HSE06 hybrid DFT predicts that the complex formed by Sr substituting for Hf and S substituting for O in monoclinic HfO2 in P21/c, #14 (charge -1, spin 1/2, on the O site with 3 Hf at a mean 2.08 Å, about C1 symmetry, nucleus: Hf with 7 O at 2.06 to 2.25 Å and 1 S at 2.73 Å, 2.73 Å from the atom with the most spin) (remark: this charge is never the stable one) has a ∫(ρ↑ − ρ↓) dV over the atom's Voronoi cell of -0.007 electrons and a d-orbital spin population in the atom's PAW sphere of -0.006 electrons.